First-principles data

ScSb3S6 in P21/m, monoclinic, substitutional phosphorus on the sulfur site (site 4 of 6), 1 in 24; rVV10; substitutional energy 2.1 eV
CuCo2Nb in Fm-3m, cubic, neutral cobalt vacancy, 32-atom cell, from the pure elements; r²SCAN; E_form 0.9 eV
CrRbC2O6 in R-3, rhombohedral, substitutional germanium on the carbon site, 1 in 8; PBEsol+DMFT; maximum PM-phase persistent d-shell moment 2.964 Bohr magnetons; largest instantaneous d-shell moment m_inst 3.090 Bohr magnetons
AlScCl6 in R3, rhombohedral; PET-OMat-S+D3(BJ) (machine-learned potential); V/N 24 Å³ per atom
2H-tungsten(IV) sulfide in P63/mmc, hexagonal, substitutional lanthanum on the tungsten site, 1 in 8; r2SCAN+rVV10; substitutional energy 2.9 eV
(11-20) Sc3C surface in R-3m, rhombohedral, 6.5 Å film; r²SCAN; D(E) averaged from about 0.2 eV below to about 0.2 eV above E_F 0.945 states/eV per atom
(100) AlInS2 surface in I4/mcm, tetragonal, 3.9 Å film; HSE; theoretical smallest direct gap 1.016 eV
In2AuPd9 in P4/mmm, tetragonal, neutral indium vacancy, 24-atom cell; GGA-PBEsol; D(E) averaged from about 0.4 eV below to about 0.4 eV above E_F 0.943 states/eV per atom
MoTa5 in Cmmm, orthorhombic; v2-sregTM; theoretical VBM–CBM gap 0.0 eV
V2WNbS8 in P3m1, trigonal, neutral lithium in an interstitial position, 36-atom cell; r2SCAN+D3(BJ); maximum displacement of a host atom from its unrelaxed position 0.142 Å
(010) Ga2CuAsSe2 surface in Cmc21, orthorhombic, 6.8 Å film; SOGGA; conduction band minimum below the vacuum level 4.0 eV
Ag2CoY8 in C2/m, monoclinic; MS-B86bl; D(E) averaged from about 0.4 eV below to about 0.4 eV above E_F 0.925 states/eV per atom
MgSrCl4 in Cmmm, orthorhombic; HSE; theoretical VBM–CBM gap 5.7 eV
Sr2Au3Ga6 in P-62m, (10-10) surface, 20.3 Å film; HISS; theoretical VBM–CBM gap 0.0 eV
Ti8PdNi3 in P4/mmm, neutral Ni vacancy (site 2 of 2), 48-atom cell; BEEF-vdW; D(E) averaged from about 0.4 eV below to about 0.4 eV above E_F 0.890 states/eV per atom
Bi2ZnF12 in P-1, triclinic; LDA (remark: doubtful); harmonic mean of the directional hole effective masses 6.978 mₑ